DFT results

At the r2SCAN level, CaPt2Al2 [P4/nmm, #129] shows a mean absorption of a small sphere in water from 700 to 1350 nm of 3.7 μm² per μm³ and a mean absorption of a small sphere in water from 400 to 700 nm of 28.2 μm² per μm³.